First-principles data

- orthorhombic Zn6S3Se2Te (space group C222), neutral S-site vacancy (V_S) (site 1 of 2), 24-atom cell: HSE06 hybrid DFT calculated maximum gap around the Fermi energy 2.374 eV, calculated occupied-unoccupied gap 2.374 eV
- monoclinic Sr3Al2Ge4 (space group C2/m), (110)-oriented surface, 3.9 Å film: optB88-vdW EA 2.86 eV
- trigonal ordered In0.5Al0.5As (space group P3m1), (11-20)-oriented surface, 8.3 Å film: r2SCAN meta-GGA EA 3.72 eV
- orthorhombic MoNi5 (space group Cmmm), (100)-oriented surface, 3.6 Å film: r2SCAN meta-GGA γ_surf 2.64 J/m2
- monoclinic Nb2Sn2Te5SSe2 (space group Cm): HSE06+D3(BJ) density of states N(E) averaged over approximately EF ± 0.4 eV 0.285 states/eV per atom
- triclinic ordered Sn0.3125Ge0.375Si0.3125 (space group P1), neutral Sn-site vacancy (V_Sn) (site 1 of 5), 32-atom cell: GGA-PBEsol calculated occupied-unoccupied gap 0.000 eV
- Pd8In2Bi (space group Cmmm), Cd substituting for In, 1 in 6: r2SCAN meta-GGA substitution energy 0.81 eV
- orthorhombic La2Co3RuGe4 (space group C222), Rh incorporated on the Co sublattice (Rh_Co) (site 2 of 3), 1 in 9: GGA-PBEsol substitution energy -0.69 eV
- rhombohedral SrAu2Cu (space group R-3m), (10-10)-oriented surface, 7.7 Å film: r2SCAN+SOC work function φ 3.50 eV
- triclinic silica (SiO2) (space group P1), vanadium incorporated on the Si sublattice (site 2 of 4), 1 in 16: LDA+U total spin magnetic moment of the cell 1 μ_B, maximum atom-resolved spin moment 0.944 μ_B
- hexagonal ordered Ba0.5Sr0.5Au2 (space group P6/mmm), (11-20)-oriented surface, 7.1 Å film: GGA-PBEsol density of states N(E) averaged over approximately EF ± 0.2 eV 0.314 states/eV per atom
- Lu2O2Se (space group P-3m1), (11-20) surface, 7.4 Å film: DFT-LDA EA 2.99 eV